First-principles data

Calculations on the Hg0.625Zn0.375S0.8125Te0.1875/Cd0.9375Zn0.0625S heterojunction on Cd0.9375Zn0.0625S(001) with HSE06 + spin-orbit coupling yield a conduction band offset of Cd0.9375Zn0.0625S with respect to Hg0.625Zn0.375S0.8125Te0.1875 of 0.499 eV, a valence band offset of Hg0.625Zn0.375S0.8125Te0.1875 with respect to Cd0.9375Zn0.0625S of 0.767 eV, a theoretical band gap of Hg0.625Zn0.375S0.8125Te0.1875 of 0.883 eV and a theoretical band gap of Cd0.9375Zn0.0625S of 2.15 eV.
With r²SCAN+rVV10, we obtain for monoclinic As2Te3(201) covered by cubic CuI(110) an ideal work of separation of 0.230 J m⁻², a closest atomic contact across the interface of 2.56 Å and an interface dipole Δ of 0.410 eV.
Calculations on a two-layer HfNCl slab with r²SCAN+rVV10 yield a W_sep of 0.248 J m⁻², a shear-mode force constant per unit area of 11.3 GPa/nm and a vertical separation Δz from the lower layer's top atom to the upper layer's bottom atom of 3.02 Å.
With r²SCAN+rVV10, we obtain for hexagonal GaN(11-20) covered by cubic YZn(110) (remark: this method failed a lab check: work of separation) an ideal work of separation of 2.29 J m⁻².
Calculations on AuSi on amorphous Al2O3 with DFT (r2SCAN) (remark: a learned potential made the glass; this method failed a lab check: effective work function on HfO₂) yield an eWF of 4.37 eV.
Calculations on tetragonal Mg2NF(001) covered by cubic NaBr(100) with r²SCAN+rVV10 yield an ideal work of separation of 0.633 J m⁻², a closest atomic contact across the interface of 2.60 Å and an interface dipole Δ of 0.0412 eV.
With r²SCAN+rVV10, we obtain for the TiS2–ML α-In2Se3 (octahedral In down) interface an unrelaxed work of separation W_sep of 0.248 J m⁻², a vertical separation dz at the interface of 3.28 Å, a WF of the contact of 6.00 eV and a VL shift on addition of the two-dimensional layer of -1.51 eV.
With r²SCAN+rVV10 with HSE06 band edges, we obtain for I41/amd ThCl4(100) on P63/mmc BN(0001) a valence band offset of ThCl4 with respect to BN of -2.39 eV and a conduction band offset of ThCl4 with respect to BN of -2.82 eV.
Calculations on cubic SrTiO3(100) covered by tetragonal MoO2(100) with r²SCAN+rVV10 (remark: this method failed a lab check: work of separation) yield an ideal work of separation of 1.07 J m⁻².
Calculations on cubic LiF(100) covered by cubic HoHg(100) with r²SCAN+rVV10 (remark: this method failed a lab check: work of separation) yield an ideal work of separation of 0.291 J m⁻².
With DFT (r2SCAN), we obtain for beta-cristobalite SiO2 (space group Fd-3m, no. 227) a misfit strain for the best symmetry-preserving match to 4H-SiC(0001) of 1.9 %, a minimum matching area on 4H-SiC(0001) within 2% lattice mismatch of 25 Å², a misfit strain for the best simple symmetry-preserving match to 4H-SiC(0001) of 1.9 % and an in-plane strain for the closest simple match to a 4H-SiC(0001) substrate of 1.9 %.
Calculations on monoclinic BiSe2(100) covered by cubic PbF2(110) with r²SCAN+rVV10 yield an ideal work of separation of 0.614 J m⁻², a closest atomic contact across the interface of 2.33 Å and an interface dipole Δ of -0.923 eV.